Ni2BaSb2 (space group I4/mmm); PBEsol+DMFT; theoretical E_g: 0.00 eV